Computed values

hexagonal Ba3Ga2Ge4 (space group P-62m) by r2SCAN with the coupling to phonons → electronic specific heat coefficient γ calculated with r2SCAN 9.70 mJ/(mol K²)
Cu2Hg3Ga2S2Cl6 (space group P-1) by HSEsol → net spin moment 0.00 μB/atom
hexagonal KBa2CrNbReO9 (space group P63mc) by r2SCAN (remark: the magnetic order is undecided) → largest atomic magnetic moment 2.25 μB, magnetisation μ_0M 0.06 T, unsigned degree of spin polarisation at E_F 100 %
trigonal BaBi6O (space group P-3m1) by r2SCAN (remark: with spin-orbit coupling) → decomposition energy (negative if stable) 56 meV/atom